Computed values

monoclinic HfO2(-111) hydroxylated to 2.3 OH/nm² at terminal sites and 2.3 OH/nm² at bridging sites, reaction Ru(dmbd)(CO)3 → RuC9H10O3* (in which the surface's O-H bond parts; Ru(dmbd)(CO)3 = tricarbonyl(2,3-dimethylbutadiene)ruthenium), 1.31 nm² supercell
functional: rev-vdW-DF2//r2SCAN+rVV10
remark: r2SCAN+rVV10 missed its lab check on barriers
activation energy from the adsorbed state: 0.76 eV
transition-state energy relative to the separated reactants: -0.04 eV